{"formula": "Mg6YAg4", "sg": "P-6m2", "case": "Li substituting for Mg (4-fold site), 1 in 18", "xc": "HSEsol", "electronic density of states near the Fermi level (within about 0.4 eV) [states/eV per atom]": 0.359}
{"formula": "NbMo7", "sg": "R-3m, #166", "xc": "DFT-HSE06", "electronic density of states near the Fermi level (within about 0.4 eV) [states/eV per atom]": 0.408}